According to r²SCAN, N_O-N_O in anatase TiO2 in I4_1/amd (q = +4, point group C2) has a nitrogen–nitrogen bond distance in the defect centre of 1.107 Å and a net integrated spin magnetization of 0 μ_B. According to PBEsol at r2SCAN's lattice, Ca_Ga-B_Ga in GaN (charge state -1, Cs symmetry) (remark: the structure may be metastable in r2SCAN) has a d_min(B–N) at the defect of 1.470 Å. At the binary-encounter-Bethe (BEB) theory on G0W0 levels//ωB97X-D3(BJ) level, gaseous Te(vinyl)2 (name: divinyltellurium) (remark: not checked against measurements) shows an energy of the electron-impact ionisation cross-section maximum of 63 eV. According to HSE, a Si vacancy with added H near the interface of nitrided SiO2 on 4H-SiC(11-20) (interface 1, depth 2.2 Å on the 4H-SiC side) (remark: one site in one model; the defect moves or rebonds away from this site; includes a wider rearrangement of the stack; not checked against measurements) has a H binding energy Eb (free-atom reference, positive if bound, EF at 4H-SiC midgap) of 3.37 eV. According to TASK, interstitial O near the interface of amorphous SiO2 on amorphous InGaZnO4 (5.7 Å into the amorphous InGaZnO4 from interface 1, bonded to 1 In + 1 O + 1 Zn at charge +2, bonded to 2 Ga + 1 In + 1 Zn at charge -2) (remark: one site in one model; a metastable level in HSE06; the glass itself may hold the carrier; the defect moves or rebonds away from this site; its depth differs with its charge; the same calculation in HSE06 missed its lab check) has a thermodynamic charge-state transition energy (+1/0) measured from the valence band top of amorphous InGaZnO4 of 0.24 eV. At the LDA + Landauer transport level, Mn solute at the Ir Σ5(310)[001] STGB (fcc) (Ir-site substitution, solute areal density 1.07 nm⁻²) (remark: the same calculation in r2SCAN missed its lab check on pure metals' clean boundaries; what a magnetic solute adds depends strongly on the functional; may not be converged) shows a RA_doped − RA_clean of -0.002 fΩ m², an area-normalized resistance of 0.774 fΩ m², an electron reflection coefficient R (mean) of 61.5 % and a conductance per area from the Landauer formula of 0.7947 ×10¹⁵ S/m². At the r2SCAN+rVV10 level, a gain peak (mostly the antisymmetric C-H stretch of CH3 bonded to C) in the infrared difference spectrum (after less before, reacting groups only, field normal to the surface, 20 cm-1 line width) of the step Si-H* + Mo(NtBu)2(NMe2)2 → Si-Mo(NtBu)2(NMe2)* + HNMe2 on Si(100)-(2×1), with one H on each dimer atom (1.2 nm² cell) (remark: the product may have lower forms) shows a harmonic vibrational wavenumber ν̃ of 3101 cm^-1. At the binary-encounter-Bethe (BEB) theory on Hartree-Fock orbitals with an ωB97M-V threshold level, gaseous SnF(hmds) (name: (bis(trimethylsilyl)amido)fluorotin) (remark: not checked against measurements) shows a total electron-impact ionization cross section at 70 eV of 29.3 Å², a total electron-impact ionization cross section at 100 eV of 28.4 Å², a total electron-impact ionization cross section at 200 eV of 22.4 Å², a total electron-impact ionization cross section at 500 eV of 13.1 Å² and a total electron-impact ionization cross section at 1000 eV of 7.90 Å². According to RPBE//rev-vdW-DF2, the reaction Rh(MeCp)(chd)* → Rh(chd)* + (MeCp)* on Rh(211) precovered with 7.3 CO per nm² (1.78 nm² cell, chd: 1,3-cyclohexadiene) has an Ea,app (from the gas-phase reactant) of 2.67 eV. At the r2SCAN+rVV10//rev-vdW-DF2 level, the reaction Ru(PhEt)(chd)* → Ru(chd)* + PhEt* on Ru(10-15) precovered with 5.9 NH per nm² (1.69 nm² cell, PhEt: ethylbenzene, chd: 1,3-cyclohexadiene) (remark: the same calculation in rev-vdW-DF2 missed its lab check on clean surfaces' barriers; a bond is so stretched that an adsorbate may be little more than its pieces; the layer rearranges into a higher form than its reference, and a lower one may exist; an adsorbate's ring lies on the surface, and has nearly left its metal; it may split as it lands; the search may have missed a lower arrangement of the layer) shows a reaction barrier measured from the adsorbed reactant of 0.46 eV. According to rev-vdW-DF2, *SiHCl2 → *SiHCl + *Cl on t-MoSi2(112) (tetragonal phase, Si-terminated) (remark: this method missed its lab check; no saddle, as the path falls straight to the products) has a ΔE_max of the proposed path vs. adsorbed reactant of 0.21 eV. According to HSE, a vacancy of O next to interstitial H in ZrSiO4 in I41/amd (charge 0, spin 1/2, about Cs symmetry, nucleus: Si with 1 H at 1.47 Å and 3 O at 1.61 to 1.62 Å, 3.2 Å from the atom with the most spin) (remark: this charge is never the stable one; the isotropic part lacks core polarization) has a ²⁹Si isotropic hf coupling (Axx + Ayy + Azz)/3 of -226 MHz and an anisotropic ²⁹Si hyperfine constant b (A∥ = a + 2b) of -5.86 MHz. According to r²SCAN, the 11 O atoms (those within 4 Å of the defect) at an O vacancy holding one H (charge +1; as H on metal; the missing O was bonded to 1 In, 1 Ga and 2 Zn; nearest metals Ga at 1.8 Å, Zn at 2.0 Å, In at 2.5 Å, Zn at 2.6 Å and Ga at 3.2 Å) in amorphous indium gallium zinc oxide with an atomic ratio of In:Ga:Zn = 1:1:4 (remark: not checked against measurements; a learned potential made the glass; without the cell's charged background, about 0.2 eV higher per unit of positive charge) has a mean O 1s ΔBE (initial state, same atoms, defective minus defect-free) of 0.16 eV. According to GGA-PBEsol, the band of the bend of OH bonded to Si (mixed with the Si-O stretch of OH bonded to Si; motion of the slab's own bonds; 2 modes per cell) at the reacting site before the step O-H* + MoCl5 → O-MoCl4* + HCl on SiO2(101) (α-cristobalite, 4.9 single silanols/nm²) (1.6 nm² surface cell) (remark: not checked against measurements) has an IR intensity per cell with the field normal to the surface of 23 km/mol. At the RPBE level, a Ge-centred dangling bond with Si₂Ge back-bonds near the SiO2/Si0.25Ge0.75(001) interface with Si0.25Ge0.75 at its own relaxed lattice constant (0.9 Å into the Si0.25Ge0.75 from interface 1, total charge 0, reaction: Ge-H + H2O → Ge-OH + H2) (remark: one path at one site in one model; an end point may not be fully relaxed; the reactants have a lower arrangement; the products have a lower arrangement; not checked against measurements) shows a reaction energy (negative = exothermic) of 0.83 eV. According to LAK on r2SCAN geometries, an O atom (bonded to 3 In and 1 Zn; 3.65 Å from the defect) (the lower in coupling of 2 such) at interstitial H (charge -1; as a hydroxyl; nearest metals Zn at 2.5 Å, In at 2.5 Å, Zn at 2.5 Å, In at 2.9 Å and Zn at 3.1 Å) in amorphous indium-zinc oxide (2:1 In:Zn) (remark: such values missed their lab check; a learned potential made the glass; it may ionize in a larger cell; metals trap two of the electrons, and in HSE06 such forms are almost never as stable as charge +1) has a ¹⁷O quadrupolar coupling constant C_Q of -2.44 MHz. At the PBEsol at r2SCAN's lattice level, Be on Ga's site next to Te on Sb's site in zinc-blende GaSb in F-43m (charge 0, C3v symmetry, local vibrational mode: the 2nd highest of 2) shows a harmonic wavenumber for a supercell of 64 lattice sites with single-k-point sampling of 367 cm^-1. At the HISS level, a Si dangling bond (backed by two Si and one O) with B in place of the Si near the interface of SiO2 on Si0.75Ge0.25(001) strained to Si (depth in Si0.75Ge0.25 = 0.8 Å, relative to interface 2) (remark: one site in one model; shallow levels aren't counted) shows a defect charge q stable over the whole Si0.75Ge0.25 bandgap of 0.00 e. According to r2SCAN+rVV10, the ligand transfer F* + SiCl4 → Cl* + SiFCl3, which hands Cl to the added Zn atom (originally bonded to 5 F) on ZnF2 (110) with one ZnF2 unit added (1.65 nm² supercell) (remark: this method missed its lab check on barriers; a barrierless path may exist; the product has a lower form) has an effective activation energy Ea,eff (largest uphill climb from any state to a later one, desorption included) of 0.87 eV. At the r2SCAN+rVV10 level, 4H-SiC(000-1) (top C atoms each bonded to one H) after replacing 9.2 H/nm² with I (0.98 nm² supercell) (remark: on the hexagonally stacked one of this polytype's two terraces; this coverage is unstable against its neighbours, or a lower structure was missed) shows a ⟨q_Bader⟩, added I, CN_C = 1 of 0.07 e and a r(I-C), average bond length for added I atoms bonded to 1 C of 2.235 Å. At the r²SCAN level, the (110) surface of AlP in F-43m (19.4 Å slab, relaxed in the 1×1 cell, cut between atomic planes 1.94 Å apart, with Al and P outermost on both sides, for the Al atom 0.61 Å below the outermost atom) shows an outward displacement from the ideal bulk position of -0.44 Å, an in-plane displacement from the bulk position of 0.38 Å, a q_Bader of 2.02 e and a closest Al-P contact of 2.311 Å. At the r2SCAN on HSE06 geometries level, Tc on Ge's site in rutile GeO2 in P42/mnm (charge +1, spin 1, about C2h symmetry, nucleus: Ge with 6 O at 1.85 to 1.91 Å, 3.48 Å from the atom with the most spin, mean of 4 alike) (remark: the ground state is unsure) shows a ⁷³Ge NQCC (eQV_zz/h) of 14.2 MHz and a ∫(ρ↑ − ρ↓) dV over the atom's Voronoi cell of 0.004 electrons. According to HSE06 on r2SCAN+rVV10 geometries, rock salt AlN with P on 4.17% of the anion sites (supercell of Al48P2N46, σij = 0 for all components) (remark: this method missed its lab check) has a computed energy band gap (counting any defect levels) of 3.74 eV. At the optB86b-vdW level, a 4-layer stack of InSe in AbbA BccB CbbC BaaB stacking (sites lettered from the bottom, anions in capitals) (remark: not checked against measurements; sensitive to the choice of valence shells) shows a binding energy per pair of adjacent layers of 18.72 meV/Å^2. According to r2SCAN on HSE06 geometries, Ga on Al's site next to a vacancy of Al in wurtzite AlN in P63mc (charge 0, spin 3/2, about Cs symmetry, nucleus: N with 2 Al at 1.86 Å and 1 Ga at 1.92 Å, 3.44 Å from the atom with the most spin) (remark: in a test radical the isotropic part was over 25% off the all-electron value) has an isotropic hyperfine parameter A_iso of ¹⁴N of 17.7 MHz and a dipolar hyperfine coupling T of ¹⁴N (A∥ = A_iso + 2T) of 10.6 MHz. At the rev-vdW-DF2 level, the band of the Ga-O stretch of O bonded to Ga and Si (mixed with the Si-O stretch of O bonded to Ga and Si; 2 modes per cell) at the reacting site after the step O-H* + O-SiH3* → (O)2SiH2* + H2 (earlier: SiH3(NiPr2) binds at O-H and loses NiPr2 as HNiPr2) on OH-terminated amorphous InGaZnO4 (6.9 OH nm⁻²) (1.2 nm² surface cell) (remark: one small patch, and a learned potential made the glass; the product may have lower forms) shows an average length of the stretching bonds of 1.813 Å. According to r2SCAN+rVV10, one Ga atom on suspended single-layer 1H-MoTe2 with one O substituting for Te on the upper side (as adsorbed, incident from above) (remark: this method missed its lab check) has a z coordinate relative to the sheet's mid-plane of 2.99 Å. According to RPBE on r2SCAN geometries, bismuth diffusion via vacancies in NbB2 in P6/mmm (substituting for Nb, as a complex with a vacant Nb site) (remark: not checked against measurements; activation energies built on it missed their lab check) has a migration energy in the (001) plane of 5.64 eV, an upper bound on the barrier to 3D long-range migration, Em of 7.40 eV and a maximum saddle-point energy of the dopant-moving jumps, with the lowest dopant–vacancy pair as zero of 2.11 eV. According to LAK on r2SCAN geometries, an O atom (bonded to 2 Ga and 1 Zn; 3.70 Å from the defect) at an O vacancy (charge 0; the missing O was bonded to 3 Ga; nearest metals Ga at 1.6 Å, Ga at 1.7 Å, Zn at 3.4 Å, Zn at 3.4 Å and Ga at 3.5 Å) in amorphous gallium-zinc oxide (2:1 Ga:Zn) (remark: such values missed their lab check; a learned potential made the glass; includes a lasting rearrangement of the glass) has a ¹⁷O quadrupolar coupling constant C_Q of 5.50 MHz. According to GGA-PBEsol, Si randomly substituted for Ca in CaSi2 in R-3m (c = 6.1/100 per lattice site, or 18% relative to Ca sites only) (remark: many defects may have changed form on relaxing; not fully relaxed) has a density of 2.52 g/cc and a volume change relative to the perfect crystal with the same number of lattice sites (uncertainty at least 0.5 percentage points) of -3.2 %. According to PW6B95-D3(BJ)//ωB97X-D3(BJ), the reactant complex of the gas-phase protolysis Mo((CH3)3CN)2Cl2 + CH3OH → Mo((CH3)3CN)2(CH3O)Cl + HCl (singlet state) (remark: not checked against measurements) has an enthalpy minus the summed enthalpies of the isolated reactants, all at 298 K of -46.5 kJ mol⁻¹. According to rev-vdW-DF2//r2SCAN+rVV10, the ligand transfer F* + In(CH3)3 → CH3* + InF(CH3)2, which hands CH3 to a top Hf atom (originally bonded to 5 F and 3 O) on fluorinated m-HfO2(-111) with 18.3 F/nm² (1.31 nm² supercell) (remark: r2SCAN+rVV10 missed its lab check on barriers; a barrierless path may exist; a lower path may exist; the starting site has a lower form; the surface is metastable, as it has a lower form) has a barrier height measured from the adsorbed state of 0.51 eV, a transition-state energy relative to the separated reactants of 0.06 eV and a reverse activation barrier relative to the adsorbed products of 0.98 eV.